Calculations on a film with its surfaces parallel to the (0001) planes of Mn2Ga2Si (thickness ≈ 10 Å, indices referred to the ordered cell, Al substituted for the outermost Ga) with HSEsol yield a D(E) averaged from about 0.2 eV below to about 0.2 eV above EF of 0.347 states/eV per atom, a spin polarization P close to the Fermi level of -54.69 % and a largest single-site spin moment (m_max) of 3.661 μB.
Calculations on Pb_Ga in LiGaI4 (space group I-4) (1-in-5 replacement) with DFT (r2SCAN) yield a calculated largest spacing between adjacent energy levels near the Fermi level of 2.107 eV and a calculated ε(lowest unoccupied) − ε(highest occupied) of 0.400 eV.
With DFT (PBEsol), we obtain for the (010) surface plane of RbTlAu2I4 (space group I222) (film 12.8 angstroms in thickness) a surface formation energy of 0.08 J m-2.
With DFT (PBEsol), we obtain for the (010) surface plane of NbCoAs (space group Pnma) (film 5.6 angstroms in thickness) an average distance from each atom to its closest neighbor of 2.373 angstrom, a film thickness (nucleus to nucleus) of 4.191 angstrom and a minimum interatomic distance of 2.242 angstrom.